Ta3RhCo4Ir4 [P2/m] / r2SCAN / volume: 13.5 Å³ per atom